First-principles data

Compound, Symmetry, Functional, Volume per atom [Å³/atom]
Cd3SeS2, #43, r²SCAN+rVV10, 26.1
Rh4Mg3B2, #65, r2SCAN meta-GGA, 12.7
ScTiN2, P4/mmm, r2SCAN meta-GGA, 10.3
Hf2YN3, #186, r2SCAN meta-GGA, 12.4